First-principles data

Task: estimate the PBEsol result for WNbCrN3 (Imm2).
Answer: DOS within ~0.2 eV of E_F 0.420 states/eV per atom, DOS spin polarization near E_F 28.27 % and largest local spin magnetic moment μ_spin 2.558 Bohr magnetons

Q: What does PBE give for diplatinum silicide (Fm-3m)?
A: The DOS within ~0.2 eV of E_F is 0.578 states/eV per atom and the average v_F is 5.063 10⁵ m/s.

Q: What does PBEsol give for TiW3C2N2 (P3m1) (-0.8% uniaxial strain along [1-100])?
A: The DOS within ~0.2 eV of E_F is 0.358 states/eV per atom, the strain energy per atom is 1.172 meV/atom and the applied uniaxial stress (σ > 0 for tension) is -4.404 GPa.

Task: estimate the PBE result for lutetium (P6_3/mmc).
Answer: DOS within ~0.2 eV of E_F 1.718 states/eV per atom and average v_F 2.922 10⁵ m/s

Task: estimate the PBE result for AlRhCu2 (P4/mmm).
Answer: DOS within ~0.2 eV of E_F 0.256 states/eV per atom and average v_F 6.373 10⁵ m/s

Task: estimate the revPBE result for Co2ZrSi6 (P-3m1) (+2% isotropic strain within the (11-20) plane).
Answer: DOS within ~0.2 eV of E_F 0.309 states/eV per atom, strain energy per atom 9.255 meV/atom and average in-plane normal stress (+ tensile, − compressive) 4.751 GPa

Task: estimate the PBE result for Ba3SrBi2 (Immm) (ε_biax = +1.5% in the (010) plane, all other strains zero).
Answer: DOS within ~0.2 eV of E_F 0.452 states/eV per atom, strain energy per atom 3.270 meV/atom and average in-plane normal stress (+ tensile, − compressive) 0.787 GPa

Task: estimate the AM05 result for delta-tantalum nitride (Fm-3m).
Answer: DOS within ~0.2 eV of E_F 0.409 states/eV per atom